DFT results

Compound & Space group & System & Functional & Remark & Result \\
\hline
hemusite (Cu$_{6}$SnMoS$_{8}$) & - & - & DFT-r2SCAN & - & electron effective mass 0.22 mₑ \\
MgRuO$_{4}$ & No. 141 & - & DFT (LDA) & doubtful: it includes the strain energy of another functional's geometry & ΔH$_{f}$ -1.58 eV atom⁻¹ \\
Ag$_{2}$ZnSiSe$_{2}$Te$_{2}$ & No. 5 & uniaxial strain ∥ [100]: +1% & DFT-HSE06 & - & calculated VBM–CBM gap 1.21 eV \\
SnCl$_{2}$F & No. 139 & under 6 GPa pressure & DFT-HSE06 & doubtful & hole effective mass (harmonic mean over directions) 0.399 mₑ \\
Hg4Se3S & Pm & - & HSE12 & - & calculated VBM–CBM gap 2.14 eV \\
Nb6NiAu & Pm-3 & - & DFT-HSE06 & - & cell volume per atom 16.9 A^3/atom \\
C$_{28}$H$_{12}$F$_{4}$N$_{4}$O$_{2}$S$_{2}$ & No. 2 & under 1 GPa pressure & HSE06+D3(BJ) & - & calculated lowest direct band-gap energy E$_{dir}$ 0.785 eV \\
ordered Sn$_{0.125}$Si$_{0.875}$C & No. 160 & -1% isotropic strain within the (0001) plane & GFN1-xTB (tight binding) & - & hole effective mass (harmonic mean over directions) 1.334 mₑ \\